SrHfF6 in Fm-3m (R-3 starting geometry) was studied in r²SCAN, where its frequency of the lowest Γ-point optical mode (negative values denote imaginary frequencies) equals 20.79 cm^-1, its direction-averaged optical dielectric constant equals 1.819, its n∞ (orientational average) equals 1.349 and its ne − no equals 0.000.
Within PBEsol, NiMgZn5 in P4/mmm (in the NiAgZn5 lattice) is found to have a mean density of states in a window of roughly ±0.2 eV centred on EF of 0.359 states/eV per atom.